Computed values

crystal, symmetry, case, theory, density of states within about 0.2 eV of the Fermi energy [states/eV per atom]
PdAu2Zn6, #12, "(100) surface, t_film = 16.7 Å", r2SCAN, 0.284
YPd2ZnGa2, #164, "(10-10) surface, t_film = 11.0 Å", r2SCAN, 0.512